- SrZnPdGe₂ (I-4m2): GGA-PBEsol intrinsic resistivity at 300 K 20 uOhm cm
- CdPbSnSe2Te (Imm2): r2SCAN+SOC D(E) averaged from about 0.4 eV below to about 0.4 eV above E_F 0.091 states/eV per atom
- CGeSi₆ (Cm): GGA-PBEsol (remark: without LO-TO splitting) maximum zone-center phonon frequency (no LO-TO splitting) 728 cm^-1
- NiAu₃ (P4/mmm): DFT-LDA D(E) averaged from about 0.2 eV below to about 0.2 eV above E_F 0.562 states/eV per atom, mean carrier speed at the Fermi energy 5.261 10⁵ m/s
- K₂CN₂ (C2/m): GGA-PBEsol formation energy per atom -0.5 eV/atom
- PbBi₂TiO₆ (R3): HSE formation energy per atom -1.6 eV/atom
- ordered SnS₀.₅Se₀.₅ (Cm): PET-MAD-S 1.6 (machine-learned potential) highest Γ-point phonon frequency of the simulation cell 188.5 cm^-1
- InGaAl2Sb2As2 (Cm), +1.2% uniaxial strain along [010]: PET-MAD-S 1.6 (machine-learned potential) (remark: without LO-TO splitting) maximum zone-center phonon frequency (no LO-TO splitting) 336 cm^-1
- MgAgAlTe₃ (Cm): r²SCAN electron effective mass 0.19 m_e
- cubic CdO2 (Pa-3): r²SCAN minimum optical phonon frequency ω_min at the Γ point (imaginary modes negative) 81.16 cm^-1
- FrK₃Br₄ (Cmmm): GGA-PBEsol volume per atom 39 A^3/atom
- SrAl2SnO6 (R-3): DFT-LDA electron effective mass 0.42 m_e
- LaAu₂Cu₂ (I4/mmm): GGA-PBEsol formation energy per atom -0.3 eV/atom
- Na₂PbCdCl₆ (R3): vdW-DF-cx harmonic average of the effective mass of holes over crystal directions 1.826 m_e
- GaBr2I (P-1), at 2 GPa: PET-OMat-S+D3(BJ) (machine-learned potential) volume per atom 30 A^3/atom
- In2AlP2Sb (Cm): AK13 electron effective mass 0.16 m_e
- WAg₂Cu (I4/mmm): PET-OMat-S (machine-learned potential) incompressibility 146 GPa
- InS (Pnnm), -4.5% biaxial strain in the (010) plane, other dimensions held: GGA-PBEsol ε(0) 24
- In₂Ga₂AsSbP₂ (Pm): r²SCAN (remark: without LO-TO splitting) maximum zone-center phonon frequency (no LO-TO splitting) 354 cm^-1
- Mg5NiO6 (C2/m): PBEsol+SOC magnetic moment 0.2 μB per atom
- ScMnCo4 (F-43m): GGA-PBEsol magnetic moment 1.5 μB per atom
- MgZr₃As (Pm-3m): HSE calculated bandgap 0.0 eV
- HfCoNiSi₂ (I-4m2): HSE12 D(E) averaged from about 0.2 eV below to about 0.2 eV above E_F 0.213 states/eV per atom, DOS spin polarization near E_F 12.41 %, max. atomic spin moment m_s 1.610 μ_B
- 6H-SiC (P6₃mc), +0.8% biaxial strain in the (0001) plane: DD-PBE0 calculated E_g (direct) 4.079 eV; vs measured: unstrained SiC (3C, F-43m): smallest direct gap = 6.0 eV (298 K)
- Au2SnBr6 (R-3), at 4 GPa: HSE06+D3 calculated bandgap 1.4 eV
- Ruddlesden-Popper Ba₂ZrO₄, at 12 GPa: r²SCAN minimum optical phonon frequency ω_min at the Γ point (imaginary modes negative) 103.8 cm^-1, mean electronic dielectric constant ε_∞ 4.239, mean long-wavelength refractive index 2.059, optical anisotropy Δn (n_e − n_o) 0.046
- chalcopyrite ZnSnAs2 (I-42d), -0.5% biaxial strain in the (001) plane: PBEsol+D3 calculated bandgap 0.0 eV; vs measured: unstrained ZnSnAs2 (I-42d): band gap = 0.7 eV
- Sr2NbO4 (I4/mmm), at 5 GPa: TM volume per atom 14 A^3/atom
- delafossite YCuO₂ (R-3m), +1.5% shear strain between [11-20] and [1-100]: r²SCAN (remark: doubtful: differences from other cells or methods may come from unequal k-meshes, smearings or other settings) directionally averaged lattice thermal conductivity κ_L at 300 K 21.56 W/(m K), lattice thermal conductivity perpendicular to the c axis at 300 K 19.64 W/(m K), c-axis component of the lattice thermal conductivity tensor at 300 K 25.41 W/(m K), mean phonon thermal conductivity κ_ph at 300 K, excluding phonon-isotope scattering 21.95 W/(m K)
- La₂GaGe₃ (C2): GGA-PBEsol volume per atom 23 A^3/atom
- TiPtS₃Se (P3m1): HISS+SOC calculated E_g (direct) 1.022 eV
- SrLa₂ZrO₆ (R3): HSE calculated E_g (direct) 6.049 eV, harmonic average of the effective mass of holes over crystal directions 2.040 m_e